Computed values

We ran PBE+D3(BJ) on TaWSe4 [C2/m] (under uniaxial strain of +3% in the [001] direction, other dimensions fixed) and found that its calculated band gap is 0.00 eV.